First-principles data

Crystal; Space group; System; Functional; Remark; Result
gas-phase dissociation SnH2(NCMe) → SnH2 + MeCN; -; NCMe: acetonitrile; CCSD(T)//ωB97X-D3(BJ); not checked against measurements; ΔE_diss(0 K) 0.57 eV
I* + Si₂H₆* → HI* + SiH₃SiH₂* on Si-terminated TaSi₂(101̄2); -; -; rev-vdW-DF2; -; "silicon-hydrogen distance in the activated complex (bond being broken) 2.75 Å; forming H-I bond distance at the TS 1.86 Å; magnitude of the imaginary vibrational wavenumber at the saddle point, slab kept rigid 230 cm⁻¹; net atomic Bader charges summed over the adsorbate in the transition state -0.54 e; ZPE correction to Ea,fwd -0.11 eV"
D019 Ni₃Sn; -; r2SCAN lattice parameters and atomic positions; r2SCAN + SOC; -; "ρ₀λ product along a (constant mean free path approximation) 19.6 ×10⁻¹⁶ Ω m²; ρλ along the c axis at constant λ 7.73 ×10⁻¹⁶ Ω m²; ratio λ/⟨σ⟩ of mean free path to direction-averaged conductivity (constant λ) 13.0 ×10⁻¹⁶ Ω m²"
aqueous cleavage of the Si-O bond of Si((CH2)3NH2)(OH)2-OSiH3 (a cluster model of a low-k film or a silane's monolayer) by HF2⁻; -; 3 additional explicit H₂O, etchant at 1 mol L⁻¹, associative reaction path; r2SCAN-D4/SMD//B3LYP-D4; this method missed its lab check; "Gibbs free energy barrier at 25 °C (largest rise from the reactants or any preceding minimum) 53.2 kJ/mol; log10 of the pseudo-first-order Eyring rate constant per bond in s⁻¹ at 25 °C and 1 mol/L etchant 3.5"
H-precovered Si(001)-(2×1), reaction site excepted, with one As atom as the nearest non-bonded top-layer neighbour of like type; -; reaction Cl* + H* → HCl(g) (recombinative desorption) at neighbouring atoms of two dimers in one row (Si-Cl and Si-H), As without H, 2.36 nm² supercell; HSE06-D3(BJ)//r2SCAN+rVV10; r2SCAN+rVV10 missed its lab check on barriers; "forward activation energy 2.96 eV; reverse barrier height with respect to the products in their adsorbed state 0.07 eV; overall energy barrier including desorption (largest rise from any state to a later one) 3.14 eV"
Be-doped polar orthorhombic Hf₀.₅Zr₀.₅O₂ (Pca2₁) with Be on 3.12% of cation sites and charge-compensating vacancies on 1.56% of O sites; -; unstressed, one Zr₁₆Hf₁₅BeO₆₃ special quasi-random structure, single-domain, long axis labelled 1, positive 3 along the polarization relative to the fluorite parent phase; LDA; not checked against measurements; "piezoelectric coefficient d33 -3.0 pm/V; piezoelectric coefficient d31 -0.7 pm/V; piezoelectric coefficient d32 -2.6 pm/V; piezoelectric coefficient d15 -1.7 pm/V; piezoelectric coefficient d24 8.8 pm/V; effective piezoelectric coefficient d33,f of a clamped film along c -4.13 pm/V"
AlN; P6₃mc, no. 186; ordered alloy formed by replacing 1 out of every 4 Al atoms with Ga, wurtzite, charge-neutral Al₃GaN₄ supercell, space group P3m1, Ga occupying entire (0001) planes; PBEsol; -; "lattice constant a_avg expressed for the parent unit cell 3.131 Å; average lattice constant ⟨c⟩ in terms of the host cell 5.043 Å"
gaseous RhF4; -; -; PBE0-D3(BJ); -; energy of the broken-symmetry doublet relative to the quartet 56.7 kJ/mol
bcc-W asymmetric 52.2° Σ75 (3 4̄ 0)/(2 1̄1 10) grain boundary with F impurities; -; lowest-energy structure located, 2.66 solutes per nm²; PBEsol; "not checked against measurements; the solute changed the boundary's structure"; mean segregation energy per solute atom from the most favorable site in bulk W, negative if bound -4.10 eV
CH₃CH(CH₃)OH* dissociation to CH₃CH(CH₂)OH* and H* on the Ru(0001) surface with 1.9 preadsorbed EtCp ligands per nm²; -; simulation cell of 1.59 nm² in the surface plane; r2SCAN+rVV10//rev-vdW-DF2; the same calculation in rev-vdW-DF2 missed its lab check on clean surfaces' barriers; Ea from the adsorbed reactant 0.81 eV
GaN(0001), with NH2 on three in four of the top Ga atoms and NH3 on the rest; -; "band of the wag of NH2 bonded to Ga (mixed with the rock of NH2 bonded to Ga; the highest in wavenumber of 3 such; 6 modes per cell), 1.0 nm² cell"; PBEsol; "not checked against measurements; the slab has an unscreened polarization field"; absolute IR intensity A per cell (E-field perpendicular to the surface) 59 km/mol
Li/Zr co-substituted wurtzite GaN with cation-site fractions of 4.17% Li and 8.33% Zr; -; σ = 0, single SQS configuration, Ga₄₂Zr₄Li₂N₄₈; HSE06; not checked against measurements; piezoelectrically stiffened longitudinal sound velocity along the c axis 7.59 km s⁻¹
gaseous SeO2(OH); -; name: hydroxodioxoselenium; ωB97M-V without VV10//ωB97X-D3(BJ); not checked against measurements; static electronic polarizability (αxx + αyy + αzz)/3 6.35 Å^3
O vacancy with one H inside, in amorphous InZnO (cation ratio In:Zn = 2:1); -; per-site values, averaged; DD-PBE0 + transition-state theory with r2SCAN prefactors; "a learned potential made the glass; not checked against measurements; in r2SCAN it would probably ionise first at some sites"; "lg(k/s⁻¹) for the lowest-barrier H jump from metal to metal at 100 °C in charge state +1 -3.0; lg(k/s⁻¹) for the lowest-barrier H jump from metal to metal at 250 °C in charge state +1 1.7; lg(k/s⁻¹) for the lowest-barrier H jump from metal to metal at 400 °C in charge state +1 4.3"
additional ruthenium atom in the amorphous Zn₂SiO₄ matrix; -; charge state q = +4, electron chemical potential at midgap, average over the cells' most stable sites; r2SCAN+rVV10 on r2SCAN geometries; "not checked against measurements; a learned potential made the glass"; "solution energy relative to bulk Ru 3.16 eV; E_sol (ref. free Ru atom) -3.51 eV"
gas-phase dissociation CNMe → CH2NC + H; -; parent molecule: methyl isocyanide; CCSD(T)//ωB97X-D3(BJ); not checked against measurements; ΔE_diss(0 K) 4.07 eV
gas-phase reaction Ti(CF3)(OMe)3 → Ti(OMe)3 + CF3; -; -; a collision-limit estimate on CCSD(T)//PBE0-D3(BJ); not checked against measurements; "upper-limit estimate of log10(k∞ / s⁻¹) at T = 200 °C -7.9; upper-limit estimate of log10(k∞ / s⁻¹) at T = 300 °C -2.8; upper-limit estimate of log10(k∞ / s⁻¹) at T = 400 °C 0.7"
wurtzite Al₀.₆₇Sc₀.₃₃N with 2.08% Si on the cation sublattice and 2.08% C on the anion sublattice; -; σ = 0, single SQS configuration, Al₃₁Sc₁₆SiCN₄₇; LDA; -; "ε11^S (static, ⊥ c) 9.92; static dielectric constant parallel to c at constant strain, ε∥^S 14.26"
reactant complex of the gas-phase ligand exchange Ni(tmeda)Cl2 + Si2H6 → NiH(tmeda)Cl + SiH3SiH2Cl; -; "triplet; tmeda: tetramethylethylenediamine"; PW6B95-D3(BJ)//ωB97X-D3(BJ) (ωB97X-V for some structures); not checked against measurements; relative enthalpy ΔH at 298 K (isolated reactants taken as zero) -31.3 kJ/mol
HF-mediated hydrolytic cleavage of the Si–Cl bond of SiH₃-Cl in water; -; 3 additional explicit H₂O, etchant at 1 mol L⁻¹, associative reaction path; LC-ωPBE-D3(BJ)/SMD//B3LYP-D4; this method missed its lab check; "reactant-complex free energy at 25 °C, referenced to the free reactants 24.9 kJ/mol; G(adduct intermediate) − G(separated reactants) at 25 °C 25.5 kJ/mol; Gibbs free energy ΔG at 25 °C of the second transition state, involving cleavage of the Si–Cl bond and 4 hydrogen transfers, referenced to infinitely separated reactants 32.1 kJ/mol; G(product complex) − G(separated reactants) at 25 °C 9.0 kJ/mol"
protolytic elimination of HF from NbF₅ + H₂O₂ to form Nb(OOH)F₄ in the gas phase; -; -; transition-state theory with Eckart tunneling on PBE0-D3(BJ)//ωB97X-D3(BJ); the same calculation in ωB97M-V missed its lab check on rates; "log10(k∞/cm³ molecule⁻¹ s⁻¹) at 100 °C -17.2; log10(k∞/cm³ molecule⁻¹ s⁻¹) at 200 °C -16.5; log10(k∞/cm³ molecule⁻¹ s⁻¹) at 300 °C -15.9; log10(k∞/cm³ molecule⁻¹ s⁻¹) at 400 °C -15.5"
reaction CHCHC(CHC)CHC* + O* → CCHC(CHC)CHC* + OH* on the Co(0001) surface; -; -; harmonic transition-state theory on r2SCAN+rVV10//rev-vdW-DF2; "the same calculation in rev-vdW-DF2 missed its lab check on barriers; its magnetic state may differ from rev-vdW-DF2's"; "log10(kf/s⁻¹) at 200 °C, per site at unit coverages 1.4; log10(kf/s⁻¹) at 300 °C, per site at unit coverages 3.5; log10(kf/s⁻¹) at 400 °C, per site at unit coverages 5.0; log10 of the backward rate constant in site⁻¹ s⁻¹ at 300 °C and unit coverages 6.0"
fourth transition state in the aqueous cleavage of the Si-N bond of Si(NH2)2(OH)-N(SiH3)2 (a cluster model of silicon nitride) by HF2⁻; -; "3 further explicit waters, etchant at 1 mol/L, associative path; at this point: Si-N breaks"; ωB97M-V/SMD//B3LYP-D4; -; "Si–N(leaving group) Wiberg bond index 0.21; IAO charge on the central Si atom 1.81 e; intrinsic atomic orbital (IAO) charge of the departing nitrogen -1.15 e"
HfO₄Zr; P2₁, no. 4; copper-on-zirconium substitution (Cu_{Zr}), ordered alloy, chemical potentials referenced to the elemental phases; HSE06; "a hybrid suits this metal reservoir poorly; not checked against measurements"; E_f(q = -3, EF = E_VBM) 18.76 eV